the NHBr + Br⁻ channel of DEA to gaseous NHBr₂ was studied in PBE0-D3(BJ)//ωB97X-D3(BJ) (remark: not checked against measurements), where its thermodynamic threshold (T = 0 K) equals -1.67 eV. Within transition-state theory on RPBE//r2SCAN+rVV10, the reaction B(CH3)3(g) → B(CH3)2* + CH3* (dissociative adsorption) at the two atoms of one dimer (bare Si and bare Si) on otherwise hydrogen-terminated Si(001)-2×1 surface (cell area 2.36 nm²) (remark: r2SCAN+rVV10 missed its lab check on barriers) is found to have a decadic logarithm of the rate of passage over the barrier (s⁻¹ per empty site) starting from gas at 1 Torr and 400 °C of -4.0, a decadic logarithm of the rate of passage over the barrier (s⁻¹ per empty site) starting from gas at 1 Torr and 600 °C of -3.1, a decadic logarithm of the rate of passage over the barrier (s⁻¹ per empty site) starting from gas at 1 Torr and 800 °C of -2.4 and a decadic logarithm of the rate of passage over the barrier (s⁻¹ per empty site) starting from gas at 1 Torr and 1000 °C of -2.0.